DFT results

HSE06 on r2SCAN+rVV10 geometries gives single layer SnGeSe2 of SnS type (upper: Ge and Se, lower: Sn and Se) (geometry optimization started from a polar phase) (remark: not checked against measurements) an in-plane 2D polarization of 406 pC/m, an electrostatic potential step (vacuum above minus below) of -0.404 V and an effective charge of a metal atom over its polar displacement of 4.6 e.